{"compound": "Ce2BiSbTe2", "space_group": "P-4m2", "method": "r2SCAN+rVV10", "ΔE_f [eV atom⁻¹]": -1.35}
{"compound": "UNiP2", "space_group": "I4/mmm, tetragonal", "method": "r2SCAN", "ΔE_f [eV atom⁻¹]": -0.93}
{"compound": "ordered Ag3Ga0.25Al0.75", "space_group": "P4/mmm, tetragonal", "method": "r2SCAN", "ΔE_f [eV atom⁻¹]": -0.01}
{"compound": "YPaSe4", "space_group": "C2/m, monoclinic", "method": "r2SCAN+rVV10", "ΔE_f [eV atom⁻¹]": -1.77}